DFT results

## Mo adatom on freestanding 1T-PtSe2 (monolayer) with an isolated Pt vacancy
rev-vdW-DF2 on r2SCAN+rVV10 geometries results
remark: the same calculation in r2SCAN+rVV10 missed its lab check
energy relative to the free atom (at the transition state for passing through): -3.29 eV
energy relative to an adatom on the pristine sheet (at the transition state for passing through): -1.40 eV

## single W atom on free-standing monolayer 1H-MoSe2 with one Se of the top layer substituted by O
rev-vdW-DF2 on r2SCAN+rVV10 geometries results
remark: the same calculation in r2SCAN+rVV10 missed its lab check; the top is a crossing of two electronic states
energy relative to the free atom (at the transition state for passing through): -1.78 eV
energy relative to an adatom on the pristine sheet (at the transition state for passing through): -0.04 eV

## one N atom on unsupported pristine monolayer MoS2 in the 1H phase
r2SCAN+rVV10 results
remark: r2SCAN+rVV10 missed the one such barrier measured; bonds of the sheet break open
energy relative to the free atom (at the transition state for passing through): 0.23 eV
energy relative to ½ N2 (at the transition state for passing through): 5.01 eV

## single Cu adatom on a free-standing pristine 1T-HfSe2 monolayer
rev-vdW-DF2 on r2SCAN+rVV10 geometries results
remark: the same calculation in r2SCAN+rVV10 missed its lab check; may not be converged
energy relative to the free atom (at the transition state for passing through): -0.73 eV

## h-BN monolayer, free-standing, with a 21.8° tilt grain boundary of 5- and 7-membered rings with like-atom N-N bonds, and one Ir atom
rev-vdW-DF2 on r2SCAN+rVV10 geometries results
remark: the same calculation in r2SCAN+rVV10 missed its lab check; the highest hop lies on one face, not in the crossing
energy relative to the free atom (at the transition state for passing through): -0.66 eV
energy relative to an adatom on the pristine sheet (at the transition state for passing through): 0.34 eV

## Ni adatom on free-standing 1H-WSe2 monolayer with a W monovacancy
rev-vdW-DF2 on r2SCAN+rVV10 geometries results
remark: the same calculation in r2SCAN+rVV10 missed its lab check; the saddle is unconfirmed
energy relative to the free atom (at the transition state for passing through): -6.36 eV
energy relative to an adatom on the pristine sheet (at the transition state for passing through): -3.58 eV

## Zr single atom on freestanding graphene with a one-hexagon pore whose 6 edge atoms are singly passivated by F
r2SCAN+rVV10 results
remark: this method missed its lab check
energy relative to the free atom (at the transition state for passing through): -1.81 eV
energy relative to bulk Zr (at the transition state for passing through): 4.15 eV
energy relative to an adatom on the pristine sheet (at the transition state for passing through): 0.06 eV

## single Mo adatom on suspended graphene containing a divacancy with its 4 edge atoms alternately replaced by N and O
r2SCAN+rVV10 results
remark: this method missed its lab check
energy relative to the free atom (at the transition state for passing through): -2.59 eV
energy relative to bulk Mo (at the transition state for passing through): 3.41 eV
energy relative to an adatom on the pristine sheet (at the transition state for passing through): -2.29 eV

## one H atom on free-standing pristine graphene
rev-vdW-DF2 on r2SCAN+rVV10 geometries results
remark: r2SCAN+rVV10 missed the one such barrier measured; partly strain, at r2SCAN+rVV10's lattice constant
energy relative to the free atom (at the transition state for passing through): 3.18 eV
energy relative to ½ H2 (at the transition state for passing through): 5.60 eV

## one Re atom on free-standing pristine monolayer 1H-WSe2
rev-vdW-DF2 on r2SCAN+rVV10 geometries results
remark: the same calculation in r2SCAN+rVV10 missed its lab check; a second code binds it more weakly
energy relative to the free atom (at the transition state for passing through): -0.93 eV

## 1T-SnS2 monolayer, free-standing, with one top-side S point vacancy and one Mg atom
rev-vdW-DF2 on r2SCAN+rVV10 geometries results
remark: the same calculation in r2SCAN+rVV10 missed its lab check
energy relative to the free atom (at the transition state for passing through): -1.46 eV
energy relative to an adatom on the pristine sheet (at the transition state for passing through): 0.68 eV